- MgGeAs2O8 (No. 12): DFT-PBEsol bulk modulus 81 GPa
- CsRb2P (Fm-3m), on the lattice of CsRb2As: DFT (r2SCAN) (remark: without LO-TO splitting) top optical phonon 96 cm⁻¹